[r2SCAN] a-InGaZnO4 with interstitial Cl, at a site where it rests at charge -1 as a chloride ion, with Cl bonded to Zn at 2.39 Å, In at 2.70 Å, Zn at 2.71 Å, In at 2.83 Å, Fermi level at the conduction band minimum, against ½Cl2 (remark: a learned potential made the glass; not checked against measurements; one site in one model; includes a lasting rearrangement of the glass): formation energy (charge -1) = -0.87 eV